Calculated properties

An ordered monolayer of the amine C8H19N (R-NH2 → RNH2*, R = octyl) on bare Mo(110) (4.77 molecules per nm², 1 per cell) was studied in optB88-vdW on rev-vdW-DF2 geometries (remark: not checked against measurements), where its grafting energy per molecule from the vapour onto the ungrafted surface (favourable when negative) equals -1.87 eV.

Within r2SCAN+rVV10//rev-vdW-DF2, the bond scission of adsorbed C2H5 that gives C2H4* and H* on cobalt (0001) (remark: the same calculation in rev-vdW-DF2 missed its lab check) is found to have a forward activation barrier from the adsorbed reactant of 0.26 eV.

O interstitial at the asymmetric 86° (8 -9 1 5)/(4 -3 -1 -15) grain boundary in hcp Ru (site ranked 1 of 143 from the most stable by a learned potential, 0.97 solute atoms per nm²) was studied in LAK + Landauer transport (remark: the same calculation in r2SCAN missed its lab check on pure metals' clean boundaries), where its segregation-induced change in GB specific resistance equals 0.040 fΩ m², its ASR (area-specific resistance) equals 0.862 fΩ m², its mean reflection coefficient for electrons arriving from the (8 -9 1 5) grain equals 55.7 %, its mean reflection coefficient for electrons arriving from the (4 -3 -1 -15) grain equals 61.5 % and its Landauer conductance per unit area equals 0.6803 ×10¹⁵ S/m².

the reaction Al(CH3CH(CH2)CH3)2(Cp)* → Al(CH3CH(CH2)CH3)2* + (Cp)* on Al/Rh-terminated RhAl(110) was studied in optB88-vdW//rev-vdW-DF2 (remark: the same calculation in rev-vdW-DF2 missed its lab check; no saddle was found on the path), where its E_a along the proposed path (from the adsorbed reactant) equals 0.00 eV and its E_max of the proposed path vs. gas-phase reactant equals -2.47 eV.

the first transition state in the aqueous cleavage of the Si-O bond of Si(NH2)2(OH)-OSiH3 (a cluster model of silicon oxynitride) by H3PO4 (3 further explicit waters, etchant at 1 mol/L, associative path; at this point: Si-O forms and 3 H transfers) was studied in ωB97M-V/SMD//B3LYP-D4, where its Wiberg bond index of the Si–O bond to the leaving group equals 0.69, its IAO atomic charge at the Si centre equals 1.81 e, its IAO partial charge of the leaving oxygen atom equals -1.02 e and its WBI of the forming Si–O bond equals 0.38.

Within B3LYP-D4/C-PCM, the aqueous cleavage of the Al-N bond of [Al(OH)3-NH2]⁻ (a cluster model of AlN in an alkali) by F⁻ (3 further explicit waters, etchant at 1 mol/L, a path on which the metal first binds the new group) (remark: this method missed its lab check; continuum solvation is poor at so high a charge; the metal has fewer neighbors than in many solids, so may react far more easily than its film; the metal may hold too few waters; ωB97M-V's barriers on metals are below measured ones) is found to have a Gibbs free energy increase at 25 °C between the two points that define the ωB97M-V barrier of 47.1 kJ/mol.

A surface Ru atom (bonded to 6 Al and 4 Ru, and to O of the adsorbate; 0.1 Å above the adsorbate-free surface's top heavy atom) beside intact adsorbed H2O on clean (110)-oriented RuAl surface (coverage 1.00 per nm²) was studied in r2SCAN ΔSCF on r2SCAN+rVV10 geometries (remark: its lab check passed, but had no case like this), where its Ru 3d5/2 BE shift from the substrate signal equals 0.11 eV, its initial-state contribution to the Ru 3d5/2 core-level shift relative to the substrate peak equals 0.26 eV and its final-state term of ΔE_B(Ru 3d5/2) relative to the substrate peak equals -0.15 eV.

The reaction Si-H* + BuSH → Si-SBu* + H2 (BuSH = butanethiol) on Si(100)-(2×1) with H-Si-Si-H surface dimers (one H per dimer atom) (1.18 nm² cell, gas at 10 Pa) was studied in transition-state theory on HSE06-D3(BJ)//r2SCAN+rVV10 (remark: r2SCAN+rVV10 missed its lab check on sticking probabilities; with estimated vibrations), where its log10 of the site-normalized net reaction rate in s⁻¹ at 150 °C, with competing channels neglected equals -14.9, its log10 of the site-normalized net reaction rate in s⁻¹ at 250 °C, with competing channels neglected equals -12.1, its log10 of the site-normalized net reaction rate in s⁻¹ at 350 °C, with competing channels neglected equals -10.3 and its log10 of the site-normalized net reaction rate in s⁻¹ at 450 °C, with competing channels neglected equals -8.9.

Within ωB97M-V//ωB97X-D3(BJ), gaseous Ru(allyl)2 (name: bis(allyl)ruthenium) (remark: not checked against measurements) is found to have an anion vertical electron detachment energy (VEDE) of 1.26 eV.

Within r2SCAN-D4//ωB97X-D3(BJ), the gas-phase dissociative electron attachment e⁻ + 4-MeOC6H4NH2 → C6H6N⁻ (SMILES Nc1cc[c]cc1) + OCH3 (parent molecule: 4-methoxyaniline) (remark: not checked against measurements) is found to have a thermochemical threshold at 0 K of 3.21 eV.

Within r2SCAN+rVV10, a freestanding Hf0.5Zr0.5O2 membrane with (001) faces and 6 cation layers, derived from the antipolar orthorhombic Pbca polymorph (indexed on a 10.0 × 5.2 × 5.1 Å cell, Hf and Zr in alternate planes, bare) (remark: not checked against measurements) is found to have a cation-plane spacing d(1–2), numbered from the outermost plane, mean of top and bottom of 2.491 Å, a cation-plane spacing d(2–3), numbered from the outermost plane, mean of top and bottom of 2.534 Å and a cation-plane spacing d(3–4), numbered from the outermost plane, mean of top and bottom of 2.529 Å.

The reaction MoCl5 → MoCl4* + Cl* at a full inhibitor layer of aniline (bound by aniline → C6H6N* + ½ H2; 3.4 per nm²), less one molecule per cell, on bare WC(0001), ending in W (0.88 nm² cell) was studied in optB88-vdW//r2SCAN+rVV10 (remark: not checked against measurements; from a constrained structure, not a true saddle; the true top may be higher), where its E_TS relative to the separated reactants equals -3.23 eV and its surface reaction barrier starting from the adsorbed state equals 0.36 eV.

Within PBEsol on rescaled r2SCAN geometries, the Al_Cu–F_Cu defect pair in copper in Fm-3m (108-site supercell, 1.80 Å apart, on lattice sites 2.53 Å apart, sharing 4 host neighbours) (remark: the same calculation in r2SCAN missed its lab check on indium's pairs in Cu and Ag) is found to have a binding energy (positive for attraction) of 0.445 eV.

A Si atom (in Cl3Si; bonded to 3 Cl, and to Ir of the surface) of reacted SiCl4 (split into Cl3Si (on Ir) and Cl (on Ir)) on bare Ir(111) (coverage 0.98 per nm²) was studied in PBEsol ΔSCF on r2SCAN+rVV10 geometries (remark: its lab check passed, but had no case like this; other products may be lower), where its Si 2p3/2 core-level binding energy (CLBE, Fermi-level reference, aligned to one measured peak) equals 101.31 eV.

A P atom (bonded to 3 F and Pt; one of 4 alike) of gaseous tetrakis(trifluorophosphine)platinum (Pt(PF3)4) (isolated molecule) was studied in RPBE ΔSCF on r2SCAN+rVV10 geometries (remark: its lab check passed, but lacked some of these elements), where its E_B(P 2p3/2) (E_vac = 0, calibrated to one experimental line) equals 140.83 eV and its P 2p3/2 chemical shift referenced to the phosphorus atom bonded to 3 H in the free PH3 molecule equals 3.79 eV.

An interstitial phosphorus atom in copper dialuminide in I4/mcm (most stable site, P next to 4 Al) was studied in r2SCAN meta-GGA, where its minimum P-Al distance equals 2.29 Å and its distance from P to the nearest ideal Al lattice site equals 1.81 Å.